1. alpha-quartz SiO2 (P3221), interstitial Pt: r2SCAN with HSE06 band edges (remark: a lower state may be missing; spin-orbit coupling matters here, and is left out; less sure for a partly filled d or f shell; an unsure finite-size correction; the host's gap may be too narrow) (+2/+1) CTL above the VBM 1.59 eV, (+2/+1) CTL below the CBM 6.20 eV